Calculated properties

Q: What does PBE0-D3(BJ)//ωB97X-D3(BJ) give for the gas-phase dissociative electron attachment e⁻ + LaH(tBu)2 → La(tBu)2⁻ (rearranged) + H (remark: not checked against measurements)?
A: The thermodynamic energy threshold E_thr at 0 K is 2.24 eV.

Q: What does CCSD(T)//ωB97X-D3(BJ) give for Ru(C3H5)I(CO)(g) + e⁻ → RuI(CO)⁻(g) + C3H5(g) (remark: not checked against measurements; some of this molecule's thresholds have a large triples correction)?
A: The thermodynamic energy threshold E_thr at 0 K is 0.86 eV.

Q: What does ωB97M-V//ωB97X-D3(BJ) give for the gas-phase dissociative ionization e⁻ + AsH(NEtMe)2 → As(NEtMe)2 + H⁺ + 2 e⁻ (remark: not checked against measurements)?
A: The thermodynamic energy threshold E_thr at 0 K is 16.32 eV.

Task: estimate the CCSD(T)//ωB97X-D3(BJ) result for the gas-phase dissociative electron attachment e⁻ + TePhCl → TeCl⁻ + Ph (remark: not checked against measurements).
Answer: thermodynamic energy threshold E_thr at 0 K 0.40 eV

Q: What does r2SCAN-D4//ωB97X-D3(BJ) give for the ion-pair process e⁻ + MgH(NiPr2)(g) → MgH⁻(g) + NiPr2⁺(g, rearranged) + e⁻ (remark: not checked against measurements)?
A: The thermodynamic energy threshold E_thr at 0 K is 6.86 eV.

Q: What does ωB97M-V//ωB97X-D3(BJ) give for the gas-phase dissociative electron ionization PH2(hmds) + e⁻ → PH2⁺ + hmds + 2 e⁻ (hmds: bis(trimethylsilyl)amido) (remark: not checked against measurements)?
A: The thermodynamic energy threshold E_thr at 0 K is 13.12 eV.

Q: What does B2GP-PLYP-D3(BJ)//ωB97X-D3(BJ) give for the gas-phase dissociative ionization e⁻ + Hf(SiH3)(NMe2)3 → Hf(NMe2)3⁺ + SiH3 + 2 e⁻ (remark: not checked against measurements)?
A: The thermodynamic energy threshold E_thr at 0 K is 8.35 eV.

Q: What does B2GP-PLYP-D3(BJ)//ωB97X-D3(BJ) give for the gas-phase ion-pair formation e⁻ + BMe2(Me-amd) → BMe2⁺ + Me-amd⁻ + e⁻ (Me-amd: N,N'-dimethylacetamidinato) (remark: not checked against measurements)?
A: The thermodynamic energy threshold E_thr at 0 K is 9.40 eV.

Task: estimate the ωB97M-V//ωB97X-D3(BJ) result for the gas-phase ion-pair formation e⁻ + ZrH(vinyl)3 → Zr(vinyl)3⁺ (rearranged) + H⁻ + e⁻ (remark: not checked against measurements).
Answer: thermodynamic energy threshold E_thr at 0 K 7.93 eV

Q: What does PBE0-D3(BJ)//ωB97X-D3(BJ) give for the gas-phase dissociative ionization e⁻ + TiF2(NMe2) → TiF2 + NMe2⁺ (rearranged) + 2 e⁻ (remark: not checked against measurements)?
A: The thermodynamic energy threshold E_thr at 0 K is 9.47 eV.

Task: estimate the PBE0-D3(BJ)//ωB97X-D3(BJ) result for the gas-phase dissociative ionization e⁻ + Ga(NH2)(NHtBu)2 → Ga(NH2)(NHtBu) + NHtBu⁺ (rearranged) + 2 e⁻ (remark: not checked against measurements).
Answer: thermodynamic energy threshold E_thr at 0 K 8.34 eV

Q: What does r2SCAN-D4//ωB97X-D3(BJ) give for electron-impact dissociative ionization of gaseous Nb(tBu)F4 to NbF4⁺ and neutral tBu, with 2 electrons leaving (remark: not checked against measurements)?
A: The thermodynamic energy threshold E_thr at 0 K is 9.96 eV.

Task: estimate the PBE0-D3(BJ)//ωB97X-D3(BJ) result for the gas-phase dissociative ionization e⁻ + CoCp(C2Me2)(CO) → Co(C2Me2)(CO)⁺ + Cp + 2 e⁻ (C2Me2: 2-butyne) (remark: not checked against measurements).
Answer: thermodynamic energy threshold E_thr at 0 K 8.97 eV

Q: What does B2GP-PLYP-D3(BJ)//ωB97X-D3(BJ) give for the gas-phase ion-pair formation e⁻ + TePh2 → TePh⁻ + Ph⁺ + e⁻ (remark: not checked against measurements)?
A: The thermodynamic energy threshold E_thr at 0 K is 8.89 eV.

Task: estimate the r2SCAN-D4//ωB97X-D3(BJ) result for the gas-phase dissociative ionization e⁻ + La(NH2)(NMe2)2 → La(NH2)(NMe2)⁺ + NMe2 + 2 e⁻ (remark: not checked against measurements).
Answer: thermodynamic energy threshold E_thr at 0 K 7.91 eV

Task: estimate the ωB97M-V//ωB97X-D3(BJ) result for the gas-phase dissociative electron attachment e⁻ + LaCl2(OtBu) → LaCl2⁻ + OtBu (remark: not checked against measurements).
Answer: thermodynamic energy threshold E_thr at 0 K 3.88 eV

Q: What does CCSD(T)//ωB97X-D3(BJ) give for the gas-phase ion-pair formation e⁻ + SnMe3Et → SnMe2Et⁺ + CH3⁻ + e⁻ (remark: not checked against measurements)?
A: The thermodynamic energy threshold E_thr at 0 K is 9.24 eV.

Q: What does B2GP-PLYP-D3(BJ)//ωB97X-D3(BJ) give for the EI channel yielding rearranged C5HF6O2⁺ and neutral TaCl4 from gas-phase TaCl4(C5HF6O2), with 2 electrons outgoing (hfac: hexafluoroacetylacetonato) (remark: not checked against measurements)?
A: The thermodynamic energy threshold E_thr at 0 K is 14.55 eV.

Task: estimate the r2SCAN-D4//ωB97X-D3(BJ) result for the dissociative (e,2e) ionization of gas-phase V(NCO)4 to NCO⁺ and neutral V(NCO)3 (remark: not checked against measurements; a structure keeps a stray imaginary mode).
Answer: thermodynamic energy threshold E_thr at 0 K 15.37 eV

Task: estimate the PBE0-D3(BJ)//ωB97X-D3(BJ) result for the gas-phase dissociative ionization e⁻ + Hf(OMe)4(NMe3) → Hf(OMe)4⁺ + NMe3 + 2 e⁻ (remark: not checked against measurements).
Answer: thermodynamic energy threshold E_thr at 0 K 9.64 eV

Q: What does CCSD(T)//ωB97X-D3(BJ) give for the gas-phase ion-pair formation e⁻ + TaCl4(OMe) → TaCl4⁻ + OCH3⁺ (rearranged) + e⁻ (remark: not checked against measurements; a ground state's spin is unsure)?
A: The thermodynamic energy threshold E_thr at 0 K is 9.50 eV.

Task: estimate the PBE0-D3(BJ)//ωB97X-D3(BJ) result for the gas-phase dissociative electron attachment e⁻ + Hf(NHMe)(NMe2)3 → Hf(NHMe)(NMe2)2 + NMe2⁻ (remark: not checked against measurements).
Answer: thermodynamic energy threshold E_thr at 0 K 3.50 eV

Task: estimate the ωB97M-V//ωB97X-D3(BJ) result for the gas-phase DEA channel AsH2(NiPr2) + e⁻ → AsH2 + NiPr2⁻ (remark: not checked against measurements).
Answer: thermodynamic energy threshold E_thr at 0 K 1.42 eV

Task: estimate the ωB97M-V//ωB97X-D3(BJ) result for the gas-phase dissociative ionization of WCl5(py) forming the WCl5⁺ ion and neutral pyridine plus 2 e⁻ (py: pyridine) (remark: not checked against measurements).
Answer: thermodynamic energy threshold E_thr at 0 K 10.13 eV

Task: estimate the B2GP-PLYP-D3(BJ)//ωB97X-D3(BJ) result for the gas-phase dissociative ionization e⁻ + V(NtBu)H3 → VH3⁺ (rearranged) + NtBu + 2 e⁻ (remark: not checked against measurements).
Answer: thermodynamic energy threshold E_thr at 0 K 11.92 eV

Task: estimate the PBE0-D3(BJ)//ωB97X-D3(BJ) result for the gas-phase dissociative electron attachment e⁻ + V(NtBu)H3 → V(NtBu)H2 + H⁻ (remark: not checked against measurements; the double hybrid and the other functionals disagree).
Answer: thermodynamic energy threshold E_thr at 0 K 1.56 eV

Q: What does CCSD(T)//ωB97X-D3(BJ) give for the gas-phase ion-pair formation e⁻ + ZnMePh → ZnPh⁺ + CH3⁻ + e⁻ (remark: not checked against measurements)?
A: The thermodynamic energy threshold E_thr at 0 K is 10.28 eV.

Task: estimate the PBE0-D3(BJ)//ωB97X-D3(BJ) result for the gas-phase dissociative ionization e⁻ + Fe(CO)3(py) → Fe(CO)2(py)⁺ + CO + 2 e⁻ (py: pyridine) (remark: not checked against measurements).
Answer: thermodynamic energy threshold E_thr at 0 K 7.26 eV

Task: estimate the PBE0-D3(BJ)//ωB97X-D3(BJ) result for the gas-phase dissociative ionization e⁻ + SbMe2Ph → SbMe2⁺ + Ph + 2 e⁻ (remark: not checked against measurements).
Answer: thermodynamic energy threshold E_thr at 0 K 10.40 eV

Q: What does ωB97M-V//ωB97X-D3(BJ) give for the gas-phase dissociative ionization e⁻ + MoCl4(thf)2 → MoCl3(thf)2⁺ + Cl + 2 e⁻ (thf: tetrahydrofuran) (remark: not checked against measurements)?
A: The thermodynamic energy threshold E_thr at 0 K is 9.22 eV.

Task: estimate the B2GP-PLYP-D3(BJ)//ωB97X-D3(BJ) result for the gas-phase dissociative ionization e⁻ + SnH3(SMe) → SnH3 + SMe⁺ (rearranged) + 2 e⁻ (remark: not checked against measurements).
Answer: thermodynamic energy threshold E_thr at 0 K 10.82 eV

Task: estimate the B2GP-PLYP-D3(BJ)//ωB97X-D3(BJ) result for the gas-phase dissociative electron attachment e⁻ + WF6(thf) → WF6⁻ + THF (thf: tetrahydrofuran) (remark: not checked against measurements).
Answer: thermodynamic energy threshold E_thr at 0 K -2.76 eV